compound; space group; functional; result
TiP2O6; R-3; r2SCAN+rVV10; volume 13 Å³/atom
A15 Nb3Ge; Pm-3n; PBE; energy of formation -0.3 eV/atom
potassium hexafluoroarsenate; R-3m; PBE; energy of formation -2.4 eV/atom
AgBS3; P21/c; HSE06; computed least direct gap 2.52 eV
Sr2GaTcO6; P4/mmm; r2SCAN; volume 12 Å³/atom
Cr3O8; Pnnm; r2SCAN; "largest atomic moment 1.56 μB; magnetisation 0.00 T"
Hf3ZrBN3; Pm-3m; r2SCAN; "shear modulus 175 GPa; Young's modulus 424 GPa"
Na3PaSe4; I-43m; r2SCAN+rVV10; energy of formation -1.5 eV/atom
Sc3Ru2Ag3Zn4; P4/mmm; r2SCAN; volume 16 Å³/atom
dicesium disulfide; Pa-3; r2SCAN+rVV10; net moment 0.0 μB/atom
beryllium diboride; F-43m; diffusion Monte Carlo on cohesion (with LDA's fixed nodes); cohesive energy by diffusion Monte Carlo 5.08 eV per atom
Y2PdSi3; P6/mmm; r2SCAN; "density 5.24 g/cm³; energy above competing phases -83 meV/atom; cohesive energy 5.35 eV/atom; states at Fermi level 0.35 per eV per atom"